## MgZn4S3Se2 in R3m
LAK results
mean electron mass: 0.20 m_e

## Ag2Cl6Te in R3, no. 146, R3 order with 33% unlike pairs
DFT (LDA) results
remark: doubtful
mean electron mass: 0.72 m_e

## In2O3 in C2/m, on the lattice of Sc2O3
DFT-r2SCAN results
mean electron mass: 0.20 m_e
experiment: unstrained In2O3 (Ia-3): electron mass = 0.3 m_e (crystalline)

## defect chalcopyrite mercury gallium selenide, +3% uniaxial strain along [001]
AM05 results
mean electron mass: 0.11 m_e

## ordered CsMg0.5Cd0.5Sb0.75P0.25 in Fmm2, no. 42, at 1.5 GPa
DFT-r2SCAN results
mean electron mass: 0.24 m_e

## Al5As5GaSb in Pmm2, no. 25, +3% shear strain between [100] and [010]
r²SCAN+rVV10 results
remark: doubtful
mean electron mass: 0.30 m_e

## C7H3ClN2O2 in P-1, no. 2, at 3 GPa
rVV10 results
remark: doubtful
mean electron mass: 7.18 m_e

## TaO2 in I41/a, +4.5% shear strain between [110] and [001]
DFT-r2SCAN results
mean electron mass: 1.49 m_e